Calculated properties

With r2SCAN meta-GGA, we obtain for a (11-20)-oriented surface of palladium zinc fluoride (PdZnF6) (R-3) (10.0 Å thick film) an EA of 7.8 eV.

With HSE06 hybrid DFT, we obtain for a (010)-oriented surface of InGa3PAs3 (P1) (4.0 Å thick film) an EA of 3.4 eV.

With r2SCAN meta-GGA, we obtain for a (110)-oriented surface of Ba2PN3 (Cmcm) (16.4 Å thick film) an EA of 1.3 eV.

Calculations on a 2D sheet of Cu2TeCl6 with HSE06 hybrid DFT yield an EA of 4.3 eV.

Calculations on the (110) surface of YNiF5 (C2/c) (10.1 Å film) with r2SCAN meta-GGA (remark: not the ground state) yield an EA of 5.2 eV.

Calculations on the (110) surface of SrScCuTe3 (Cmcm) (12.1 Å film) with WC yield an EA of 3.7 eV.

Calculations on a (100)-oriented surface of Ga5PAs2Sb2 (I-4m2) (6.2 Å thick film) with r2SCAN meta-GGA yield an EA of 4.7 eV.

Calculations on a (010)-oriented surface of barium bismuth oxide (Ba5Bi2O2) (C2/m) (5.5 Å thick film) with PBEsol+D3 yield an EA of 0.6 eV.

Calculations on a (11-20)-oriented surface of zinc monoselenide (R3m) (4.0 Å thick film) with r2SCAN meta-GGA yield an EA of 3.0 eV. Measurements on ZnSe (F-43m) find an electron affinity of 4.1 eV.

With GAM, we obtain for a (100)-oriented surface of rubidium nickel hydride (Rb2NiH4) (I4/mmm) (5.9 Å thick film) an EA of 1.6 eV.

With r2SCAN meta-GGA, we obtain for a (010)-oriented surface of barium tin copper selenide (BaSnCuSe3) (P2_1/m) (8.3 Å thick film) an EA of 3.4 eV.

Calculations on a sheet of BSe (R3m) (1 layer) with PBEsol+D3(BJ) yield an EA of 2.6 eV.